Computed values

When unstrained Ag (fcc, Fm-3m) is measured, the resistivity is 1.6 μΩ cm (293 K). Within r²SCAN, face-centered cubic Ag (+1.6% uniaxial strain along [111]) is found to have an electrical resistivity at 300 K of 2 μΩ-cm. the Zr-Ta-Al compound ZrTa2Al4 (I4/mmm, tetragonal) was studied in GGA-PBEsol, where its electrical resistivity at 300 K equals 38 μΩ-cm. Within r²SCAN, ordered TaW0.5Mo0.5C2 (Pmm2, orthorhombic) is found to have an electrical resistivity at 300 K of 81 μΩ-cm. Within r²SCAN, the La-Au compound LaAu5 (F-43m, cubic) is found to have an electrical resistivity at 300 K of 73 μΩ-cm. Within GGA-PBEsol, the Ag-Al compound Ag4Al (C2/m, monoclinic) (on the lattice of Ag4In) is found to have an electrical resistivity at 300 K of 7 μΩ-cm. Within r²SCAN, Sc2N (scandium nitride) (P-3m1, trigonal) is found to have an electrical resistivity at 300 K of 38 μΩ-cm. Within r²SCAN, HfRhSi2 (hafnium rhodium silicide) (Pmn21, orthorhombic) (on the lattice of HfNiSi2) is found to have an electrical resistivity at 300 K of 51 μΩ-cm. Within r²SCAN, the Mg-Zr-Pt compound Mg2ZrPt3 (P4/mmm, tetragonal) (on the lattice of Mg2TaPt3) is found to have an electrical resistivity at 300 K of 10 μΩ-cm. Within r²SCAN, the Ca-Pd-Mg compound Ca2Pd2Mg (Immm, orthorhombic) is found to have an electrical resistivity at 300 K of 7 μΩ-cm. the Sr-Mg-Zn compound SrMgZn2 (R3m, rhombohedral) was studied in r²SCAN, where its electrical resistivity at 300 K equals 19 μΩ-cm. Within GGA-PBEsol, NiGe2 (Pnnm) is found to have an electrical resistivity at 300 K of 15 μΩ-cm. AlAsGaN (P3m1, trigonal) (at 3 GPa) was studied in GGA-PBEsol, where its electrical resistivity at 300 K equals 38 μΩ-cm.